Simulation summary

Calculations on the Si-N bond-breaking step for H-rich SiN_x:H or polysilazane (cluster model SiH(NH2)2-NHSiH3) reacting with HF in water (3 additional explicit water molecules, 1 M etchant, associative mechanism) with ωB97M-V/SMD//B3LYP-D4 (remark: this method missed its lab check) yield a Gibbs free energy of association of the separated reactants into the reactant complex at 25 °C of 8.9 kJ mol⁻¹, a G_rel of the 1st TS (forming Si–F bond, 25 °C, zero at separated reactants) of 12.3 kJ mol⁻¹, a free-energy difference at 25 °C (first intermediate, an adduct, minus separated reactants) of -50.3 kJ mol⁻¹, a relative Gibbs energy of the adduct INT2 (25 °C, separated reactants as zero) of -0.9 kJ mol⁻¹, a ΔG‡ of TS3 for Si–O formation with H transfer at 25 °C, measured from the separated reactants of 15.4 kJ mol⁻¹ and a G_rel of the 3rd intermediate (adduct, T = 25 °C, zero at isolated reactants) of -63.6 kJ mol⁻¹.
Calculations on the reaction O-H* + HfCl4 → O-HfCl3* + HCl at a full inhibitor layer of butanoic acid (bound by nPrCOOH + OH* → C4H7O2* + H2O; 3.4 per nm²), less one molecule per cell, on OH-terminated amorphous SiO2 (4.1 OH nm⁻²) (cell footprint 1.45 nm², gas pressure set to 10 Pa) with transition-state theory on rev-vdW-DF2//r2SCAN+rVV10 (remark: not checked against measurements; an unconfirmed saddle; one patch of a glass that a learned potential made; the slab has a lower form; with estimated vibrations) yield an Arrhenius activation energy of the reaction from the adsorbed state at 250 °C of 0.58 eV, a decadic logarithm of the rate coefficient in s⁻¹ for reaction out of the adsorbed state at 250 °C of 7.5 and a log10 of the reaction probability per surface collision at 250 °C of 0.0.
Calculations on gaseous TeHMe⁺ (doublet, cation of: hydrido(methyl)tellurium) with ωB97X-D3(BJ) yield a zero-point vibrational energy (ZPVE) of 1.175 eV, a smallest harmonic wavenumber of 160 cm-1 and a largest harmonic wavenumber of 3211 cm-1.
Calculations on conversion of the ring substituent CH(CH3)2 to CH(CH2)(CH3) in adsorbed cyclo[C(CH(CH3)2)CHCC(CH3)(O)CHCH] by O*, with formation of OH*, on Ru(10-15) with rev-vdW-DF2 (remark: not checked against measurements) yield an energy of reaction with all species adsorbed separately of 0.01 eV.